Within r2SCAN meta-GGA, Fe₄Co₃ (#166) is found to have a crystal density of 8.33 g/cm3, an energy relative to the most stable decomposition products of 89 meV/atom, a cohesion energy of 4.80 eV/atom and an electronic density of states at the Fermi level N(E_F) of 0.47 per eV per atom.
Within r2SCAN meta-GGA, Sm₂BeGa₂O₇ (#113) (remark: 4f levels left out) is found to have a computed band gap E_g of 4.21 eV.
Within r2SCAN+rVV10, Y₂O₂(O₂) (#12) is found to have a crystal density of 5.24 g/cm3, an energy relative to the most stable decomposition products of -15 meV/atom and a cohesion energy of 6.62 eV/atom.
Within r2SCAN meta-GGA, η-Mo₃Co₃N is found to have a modulus of elasticity in shear of 107 GPa and a Young's modulus of 281 GPa.
Ir₇Ga (#225) was studied in DFT (PBEsol), where its modulus of elasticity in shear equals 186 GPa and its Young's modulus equals 475 GPa.
Within r2SCAN meta-GGA, the (116) surface of La2MoO6 (I41/acd) is found to have a surface energy σ of 0.59 J/m2.
YAgO₂ (#166) was studied in r2SCAN meta-GGA, where its crystal density equals 5.76 g/cm3 and its cohesion energy equals 5.65 eV/atom.
Within G0W0 from r2SCAN, KBaVO₄ (#62) is found to have a computed G₀W₀ quasiparticle band gap of 6.68 eV.
Within r2SCAN meta-GGA, Cu₂CdSiSeS₃ (#8) is found to have a computed lowest direct bandgap of 1.25 eV.
Within r2SCAN meta-GGA, Nb3Be2B4 (C2/m) is found to have an enthalpy of formation of -0.76 eV/atom.
Cu₂HgSnTe₃S (#8) was studied in r2SCAN+rVV10, where its bulk modulus B equals 56 GPa.
GePN3 (P21) was studied in r2SCAN+rVV10, where its magnetization M equals 0.00 Bohr magnetons per atom.
Tb₄Ir₇Ge₆ (#229) was studied in r2SCAN meta-GGA, where its volume per atom equals 17.2 Å³ per atom.
TiNi₆Ge (#123) was studied in r2SCAN meta-GGA, where its modulus of elasticity in shear equals 100 GPa and its Young's modulus equals 260 GPa.
Y4HfIr5 (P4/mmm) was studied in r2SCAN meta-GGA, where its enthalpy of formation equals -0.90 eV/atom.
KSbO3 (R-3) was studied in r2SCAN meta-GGA, where its electron band mass equals 0.48 m0.
The (20-21) face of TiCrAs (#189) (NM calculation) was studied in DFT (PBEsol), where its vacuum work function equals 4.14 eV.
Within r2SCAN meta-GGA, NbCo₄₇Ga₁₆ (#42) is found to have a crystal density of 8.88 g/cm3, an energy relative to the most stable decomposition products of 20 meV/atom, a cohesion energy of 4.37 eV/atom and an electronic density of states at the Fermi level N(E_F) of 0.63 per eV per atom.
Zr2V3Si4 (Pnma) (no spin) was studied in r2SCAN meta-GGA, where its crystal density equals 5.55 g/cm3, its cohesion energy equals 5.71 eV/atom and its electronic density of states at the Fermi level N(E_F) equals 0.52 per eV per atom.
Be8Si8Sb15N (C2) was studied in HSE06 hybrid DFT, where its computed band gap E_g equals 0.59 eV.
Within RPBE, the (01-18) surface of Ti4C3N (R-3m) is found to have a N adsorption energy (RPBE) of 0.12 eV.
Ag₆HgIn (#38) was studied in r2SCAN meta-GGA, where its bulk modulus B equals 92 GPa.
Within r2SCAN meta-GGA, Dy₁₃Tl₂ (#12) is found to have a crystal density of 9.33 g/cm3 and an electronic density of states at the Fermi level N(E_F) of 1.08 per eV per atom.
The (211) face of Zr₂TaGe₂ (#127) was studied in r2SCAN meta-GGA, where its surface energy σ equals 1.95 J/m2.